| formula | space group | method | remark | highest-frequency Γ mode without LO–TO splitting [cm⁻¹] |
|---|---|---|---|---|
| NbSi$_{3}$CGe$_{3}$ | Amm2 | HSE | without LO-TO splitting | 807 |
| YB$_{6}$ | Pm-3m | HSE | without LO-TO splitting | 1370 |